Na2Pt (space group Fm-3m) by DFT-PBEsol → volume 25 Å³/atom
AlAuHf (space group F-43m), -0.5% (001) biaxial strain by DD-r2SCANH → calculated band gap E_g 1.0 eV